hexagonal La₂O₃ (P-3m1), Hf–N complex (Hf_La–N_O), charge +3, at a 4-fold site of O, C1 symmetry, local vibrational mode: the only one found about its light atoms, mainly a stretch of O-N | r²SCAN (remark: its lab check passed, but had no case like this) | ν_harm: 1069 cm-1 | harmonic vibrational frequency with the defect's ¹⁴N replaced by ¹⁵N: 1049 cm-1 | harmonic wavenumber after ¹⁶O → ¹⁸O isotopic substitution of one oxygen atom 1.37 Å from the defect's nitrogen: 1042 cm-1
C (Fd-3m), interstitial C, charge -1, D2 but nearly D2d symmetry, local vibrational mode: the 2nd highest of 2 | HSE06 at r²SCAN's lattice | ν_harm: 1603 cm-1
hydroxylated monoclinic ZrO2(-111), with 4.5 bridging OH per nm², band of the symmetric Mo-O stretch of O bonded to Mo and Zr (one mode per cell) at the reacting site after the step O-H* + MoO2Cl2 → O-MoO2Cl* + HCl, 1.3 nm² cell | rev-vdW-DF2 (remark: such values missed their lab check in r2SCAN+rVV10; the product may have lower forms) | ν̃_harm: 850 cm-1
β-Si₃N₄(0001) with NH₂ and NH coverages of 6.0 and 6.0 nm⁻², band of the rock of CH3 bonded to Si (the lower in wavenumber of 2 such; one mode per cell) at the reacting site after the step N-H* + SiMe2(NMe2)2 → N-SiMe2(NMe2)* + HNMe2, 1.5 nm² cell | GGA-PBEsol (remark: such values missed their lab check in r2SCAN+rVV10; the product may have lower forms) | ν̃_harm: 718 cm-1
alpha-SnO, In–N complex (In_Sn–N_O), charge -1, Cs symmetry, local vibrational mode: the highest of 2 | PBEsol at r²SCAN's lattice (remark: its lab check passed, but had no case like this) | ν_harm: 560 cm-1
2H-MoS₂ (P6₃/mmc), Cl–H complex (Cl_S–Hᵢ), 2H polytype, at the measured lattice, charge -1, Cs symmetry, local vibrational mode: the 3rd highest of 4 | RPBE | harmonic wavenumber for a supercell of 72 lattice sites with single-k-point sampling: 767 cm-1
rutile SnO₂ (P4₂/mnm), Zn–H complex (Zn_Sn–Hᵢ), charge -1, C1 symmetry, local vibrational mode: the highest of 2, mainly a stretch of O-H | RPBE at r²SCAN's lattice (remark: rough, as the stretch pulls hard on its neighbours) | ν_harm: 3403 cm-1
Si0.5Ge0.5(100), with OH on each dimer's Si and H on its Ge, on alternate sides of the row, gain peak (mostly the O-H stretch of weakly hydrogen-bonded OH bonded to Si) in the infrared difference spectrum (after less before, reacting groups only, field normal to the surface, 20 cm-1 line width) of the step O-H* + SiMe3(NMe2) → O-SiMe3* + HNMe2, 1.2 nm² cell | r²SCAN+rVV10 (remark: one random arrangement of the alloy; the product may have lower forms) | ν̃_harm: 3759 cm-1
hydroxylated α-cristobalite SiO₂(101) (single silanols, 4.9 OH/nm²), band of the Si-O stretch of O bonded to Ru and Si (one mode per cell) at the reacting site before the step O-Ru(C5H5)(CO)2* + H2O → O-Ru(OH)(CO)2* + CpH (earlier: RuCpEt(CO)2 binds at O-H and loses Et as C2H6), 1.6 nm² cell | rev-vdW-DF2 (remark: such values missed their lab check in r2SCAN+rVV10) | ν̃_harm: 962 cm-1
amorphous InGaZnO4 with 6.9 OH per nm², band of the Zr-Cl stretch of Cl bonded to Zr (one mode per cell) at the reacting site after the step O-ZrCl3* + H2O → O-ZrCl2(OH)* + HCl (earlier: ZrCl4 binds at O-H and loses Cl as HCl), 1.2 nm² cell | GGA-PBEsol (remark: such values missed their lab check in r2SCAN+rVV10; one small patch, and a learned potential made the glass; other bonds also changed, which the equation doesn't show; the product may have lower forms) | ν̃_harm: 396 cm-1
2H-WS₂ (P6₃/mmc), vacancy–H complex (v_W–Hᵢ), 2H polytype, at the measured lattice, charge -1, Cs symmetry, local vibrational mode: the 2nd highest of 3, a bend or wag of H across its bond to S | GGA-PBEsol (remark: the ground state's spin is unsure) | ν_harm: 665 cm-1
zincblende GaP (F-43m), O–H complex (O_P–Hᵢ), charge +2, Cs symmetry, local vibrational mode: the 3rd highest of 4, a bend or wag of H across its bond to O | HSE06 at r²SCAN's lattice | harmonic wavenumber for a supercell of 64 lattice sites with single-k-point sampling: 604 cm-1
NH₂/H-terminated AlN(10-10) (one NH₂ on each surface Al, one H on each surface N), band of the bend of NH bonded to Al and Hf (mixed with the antisymmetric Al-N stretch of NH bonded to three Al; the lower in wavenumber of 2 such; one mode per cell) at the reacting site after the step N-H* + Hf(NEtMe)4 → N-Hf(NEtMe)3* + HNEtMe, 0.9 nm² cell | r²SCAN+rVV10 (remark: noisy force constants; the product may have lower forms) | ν̃_harm: 684 cm-1
wurtzite GaN (P6₃mc), Be–vacancy complex (Be_Ga–v_N), charge +2, Cs symmetry, local vibrational mode: the 2nd highest of 5 | HSE06 at r²SCAN's lattice | ν_harm: 798 cm-1
diamond-cubic Ge (Fd-3m), Sn–Li complex (Sn_Ge–Liᵢ), at the measured lattice, charge +1, C2v symmetry, local vibrational mode: the 2nd highest of 3 | RPBE | harmonic wavenumber for a supercell of 64 lattice sites with single-k-point sampling: 365 cm-1
bare Cu(111), band of the C-O stretch of CO bonded to Mo (the lower in wavenumber of 2 such; 4 modes per cell) at the reacting site after the step Mo(CO)6 → Mo(CO)5* + CO*, 0.9 nm² cell | rev-vdW-DF2 (remark: such values missed their lab check in r2SCAN+rVV10; the product may have lower forms) | intensity-weighted ⟨ν̃_harm⟩: 1974 cm-1
aminated monoclinic HfO₂(001) with 3.8 bridging NH₂ and 3.8 bridging OH per nm², band of the O-H stretch of hydrogen-bonded OH bonded to three Hf (one mode per cell) at the reacting site after the step N-H* + HfCl4 → N-HfCl3* + HCl, 1.1 nm² cell | r²SCAN+rVV10 (remark: such values missed their lab check in r2SCAN+rVV10; the product may have lower forms) | ν̃_harm: 3532 cm-1 | harmonic freq. (deuterated, H → D): 2567 cm-1
Si(100)-(2×1), with one H on each dimer atom, band of the symmetric Ir-O stretch of O bonded to C and Ir (mixed with the C-C stretch of CH3 bonded to C; one mode per cell) at the reacting site after the step Si-H* + Ir(acac)3 → Si-Ir(acac)2* + Hacac, 1.2 nm² cell | rev-vdW-DF2 (remark: the product may have lower forms) | ν̃_harm: 470 cm-1
OH-terminated α-Al₂O₃(0001) with 15.3 bridging OH nm⁻², band of the umbrella of CH3 bonded to O (mixed with the antisymmetric deformation of CH3 bonded to O; 2 modes per cell) at the reacting site after the step O-H* + SiPh(OMe)3 → O-SiPh(OMe)2* + MeOH, 1.4 nm² cell | GGA-PBEsol (remark: such values missed their lab check in r2SCAN+rVV10; the product may have lower forms) | intensity-weighted ⟨ν̃_harm⟩: 1406 cm-1
HfZrO4 (Pc), Si on Hf's site next to interstitial O, polar orthorhombic phase, Hf and Zr in alternate (001) planes, charge +2, at a 4-fold site of O, C1 symmetry, local vibrational mode: the 3rd highest of 5, mainly a stretch of O-O | RPBE at r²SCAN's lattice (remark: its lab check passed, but had no case like this) | ν_harm: 869 cm-1
4H-SiC, As–N complex (As_Si–Nᵢ), 4H polytype, charge +1, C1 symmetry, local vibrational mode: the 4th highest of 4, in a phonon gap | r²SCAN (remark: its lab check passed, but had no case like this) | ν_harm: 666 cm-1 | harmonic vibrational frequency with the defect's ¹⁴N replaced by ¹⁵N: 662 cm-1
pristine Mo(110) slab, band of the symmetric C-H stretch of CH3 bonded to N (one mode per cell) at the reacting site after the step NMe2* → NMe* + CH3* (earlier: NMe2 is adsorbed alone), 1.1 nm² cell | r²SCAN+rVV10 (remark: such values missed their lab check in r2SCAN+rVV10; the product may have lower forms) | ν̃_harm: 2971 cm-1 | Morse-corrected vibrational frequency: 2837 cm-1 | harmonic freq. (deuterated, H → D): 2128 cm-1
bare Ir(111), band of the bend of CH bonded to two C and Pt (mixed with the bend of CH bonded to two C and Ir; C-C stretch of CH bonded to two C and Pt; the 2nd highest in wavenumber of 4 such; one mode per cell) at the reacting site after the step Pt(MeCp)Me3 → Pt(MeCp)Me2* + Me*, 1.0 nm² cell | r²SCAN+rVV10 (remark: such values missed their lab check in r2SCAN+rVV10; other bonds also changed, which the equation doesn't show; the product may have lower forms) | ν̃_harm: 1071 cm-1 | harmonic freq. (deuterated, H → D): 766 cm-1
bare Ru(0001), gain peak (mostly the N-C stretch of CH3 bonded to N) in the infrared difference spectrum (after less before, reacting groups only, field normal to the surface, 20 cm-1 line width) of the step NMe2* → NMe* + CH3* (earlier: NMe2 is adsorbed alone), 1.0 nm² cell | r²SCAN+rVV10 (remark: such values missed their lab check in r2SCAN+rVV10; the product may have lower forms) | ν̃_harm: 1071 cm-1
H₂S-covered zinc-blende ZnS(110) (one molecule per topmost Zn, degree of dissociation into SH and H equal to 1/3), band of the wag of SH2 bonded to Zn (mixed with the rock of SH2 bonded to Zn; the higher in wavenumber of 2 such; 2 modes per cell) at the reacting site before the step S-H* + MoO2Cl2 → S-MoO2Cl* + HCl, 1.2 nm² cell | r²SCAN+rVV10 | intensity-weighted ⟨ν̃_harm⟩: 637 cm-1 | harmonic freq. (deuterated, H → D): 459 cm-1
bare W(110), band of the umbrella of CH3 bonded to C (the higher in wavenumber of 2 such; one mode per cell) at the reacting site after the step Ru(dmbd)(CO)3 → Ru(dmbd)(CO)2* + CO* (dmbd = 2,3-dimethylbutadiene), 1.1 nm² cell | r²SCAN+rVV10 (remark: such values missed their lab check in r2SCAN+rVV10; the product may have lower forms) | ν̃_harm: 1392 cm-1
zincblende GaSb, Si–vacancy complex (Si_Sb–v_Sb), charge 0, C1 symmetry, local vibrational mode: the 2nd highest of 3 | r²SCAN | ν_harm: 360 cm-1 | harmonic wavenumber for a supercell of 64 lattice sites with single-k-point sampling: 365 cm-1 | harmonic vibrational frequency with silicon-30 substituted for the defect's silicon-28 atom: 351 cm-1
zircon-type HfSiO₄, La–H complex (La_Hf–Hᵢ), charge 0, C1 symmetry, local vibrational mode: the 4th highest of 4, a bend or wag of H across its bond to O, in a phonon gap | r²SCAN (remark: its lab check passed, but had no case like this) | ν_harm: 751 cm-1
2H-WSe₂, O–vacancy complex (O_Se–v_W), 2H polytype, at the measured lattice, charge -2, C1 but nearly Cs symmetry, local vibrational mode: the highest of 3 | r²SCAN (remark: the ground state's spin is unsure) | ν_harm: 606 cm-1 | harmonic wavenumber for a supercell of 72 lattice sites with single-k-point sampling: 607 cm-1 | harmonic vibrational frequency with ¹⁸O substituted for ¹⁶O at the defect O atom: 574 cm-1